Calculated properties

Calculations on a neutral H interstitial in HfZr2Nb3N6 (Pm) (24-atom cell, from the pure elements) with MACE-MPA-0 (machine-learned potential) yield a ΔE<sub>f</sub> of 0.76 eV. Calculations on a neutral vacant Al site (VAl) (site 4 of 10) in Al<sub>10</sub>Sb<sub>5</sub>PAs<sub>4</sub> (P1) (40-atom cell, from the pure elements) with SevenNet-0 (machine-learned potential) yield a ΔE<sub>f</sub> of 1.53 eV. Calculations on a neutral vacant Si site (VSi) (site 2 of 2) in Si<sub>2</sub>SnGeO<sub>8</sub> (Cmm2) (24-atom cell, from the pure elements) with PBEsol yield a ΔE<sub>f</sub> of 13.91 eV. With PBEsol, we obtain for a neutral Mo vacancy in WMoSe4 (P-6m2) (24-atom cell, from the pure elements) (remark: doubtful: it includes the strain energy of another functional's geometry) a ΔE<sub>f</sub> of 5.03 eV. Calculations on a neutral vacant In site (VIn) in spinel magnesium indium oxide (28-atom cell, from the pure elements) with MACE-MPA-0 (machine-learned potential) yield a ΔE<sub>f</sub> of 7.50 eV. Calculations on a neutral vacant S site (VS) (site 3 of 3) in Zn<sub>5</sub>S<sub>3</sub>Se<sub>2</sub> (Cm) (30-atom cell, from the pure elements) with PBEsol yield a ΔE<sub>f</sub> of 3.68 eV. With SevenNet-l3i5 (machine-learned potential), we obtain for a neutral vacant O site (VO) (next to 2 Pt and 1 Rh) in PtRhO<sub>4</sub> (Cmmm) (24-atom cell, from the pure elements) a ΔE<sub>f</sub> of 1.96 eV. Calculations on a neutral vacant Se site (VSe) in a sheet of WSe<sub>2</sub> (tungsten diselenide) (36-atom cell, Se-rich) with PBE yield a ΔE<sub>f</sub> of 2.68 eV. Calculations on a neutral vacant Cs site (VCs) in GaCsS<sub>2</sub>-mC16 (32-atom cell, from the pure elements) with r2SCAN+D4 (remark: doubtful: it includes the strain energy of another functional's geometry) yield a ΔE<sub>f</sub> of 4.46 eV. Calculations on a neutral Zn vacancy (site 2 of 2) in MgZn2O3 (P21) (24-atom cell, from the pure elements) with PBEsol+D3 (remark: doubtful: it includes the strain energy of another functional's geometry) yield a ΔE<sub>f</sub> of 5.92 eV. Calculations on neutral H at an interstitial site (H<sub>i</sub>) in NiAs-type nickel bismuthide (32-atom cell, Ni-rich) with PBEsol yield a ΔE<sub>f</sub> of 0.37 eV. Calculations on a neutral Ga antisite on the Zn site (GaZn) in InGaZnO<sub>4</sub> (IGZO) (R3m) (28-atom cell, from the pure elements) with r2SCAN yield a ΔE<sub>f</sub> of 0.06 eV. With r2SCAN, we obtain for a neutral vacant Hg site (VHg) (site 3 of 6) in Hg<sub>6</sub>Se<sub>5</sub>Te (P3m1) (36-atom cell, from the pure elements) a ΔE<sub>f</sub> of 1.97 eV. With LDA, we obtain for a neutral Nb-on-Al antisite in NbRu2Al (Fm-3m) (32-atom cell, from the pure elements) a ΔE<sub>f</sub> of 1.84 eV. Calculations on a neutral Pt antisite on the Ti site (PtTi) in Sn<sub>2</sub>Pt<sub>2</sub>TiZr (R3m) (24-atom cell, from the pure elements) with PBE yield a ΔE<sub>f</sub> of 3.32 eV. With PBEsol, we obtain for a neutral Ni antisite on the Si site (NiSi) (next to 1 Co and 3 Ni) in Ni<sub>2</sub>CoSi<sub>6</sub> (P-3m1) (36-atom cell, from the pure elements) a ΔE<sub>f</sub> of 0.43 eV.